DFT results

harmonic transition-state theory on RPBE//rev-vdW-DF2 gives the reaction chd* → cyclo[CH2CHCHCHCHCH]* + H* on Rh(111) precovered with 1.9 (MeCp) per nm² (1.57 nm² cell, chd: 1,3-cyclohexadiene) (remark: any barrier to entering the layer is left out; the saddle is mainly another motion than the bond's breaking; may be too fast, as any rise to the separated fragments isn't counted) a log10 of the reactive uptake coefficient at 300 °C, excluding site blocking by the layer of -8.2.

harmonic transition-state theory on optB88-vdW//rev-vdW-DF2 gives the reaction Ir(hfac)(CO)2* → Ir(hfac)(CO)* + CO* on Ir(211) precovered with 7.7 CO per nm² (1.82 nm² cell, hfac: hexafluoroacetylacetonate) (remark: the same calculation in rev-vdW-DF2 missed its lab check on clean surfaces' barriers; may be too fast, as any rise to the separated fragments isn't counted) a log10 of the reactive uptake coefficient at 300 °C, excluding site blocking by the layer of 0.0.

harmonic transition-state theory on optB88-vdW//rev-vdW-DF2 predicts that the reaction Ru(C2H5)Cp(CO)2* → Ru(C2H5)(CO)2* + (Cp)* on Ru(10-15) precovered with 4.1 C2H5 per nm² (1.69 nm² cell) (remark: the same calculation in rev-vdW-DF2 missed its lab check on clean surfaces' barriers; the barrier may be far too high, as the path may not begin at the reactant's lowest pose; the saddle has no imaginary mode on a rigid slab; any barrier to entering the layer is left out; DFT didn't follow the whole path; may be too fast, as any rise to the separated fragments isn't counted) has a log10 of the reactive uptake coefficient at 300 °C, excluding site blocking by the layer of 0.0.

harmonic transition-state theory on optB88-vdW//rev-vdW-DF2 gives the reaction MoO2(acac)2* → MoO(acac)2* + O* on Mo(321) precovered with 5.4 CH3 per nm² (1.67 nm² cell, acac: acetylacetonate) (remark: the same calculation in rev-vdW-DF2 missed its lab check on clean surfaces' barriers; the barrier may be far too high, as the path may not begin at the reactant's lowest pose; the layer rearranges into a higher form than its reference, and a lower one may exist; the search may have missed a lower arrangement of the layer; may be too fast, as any rise to the separated fragments isn't counted) a log10 of the reactive uptake coefficient at 300 °C, excluding site blocking by the layer of 0.0.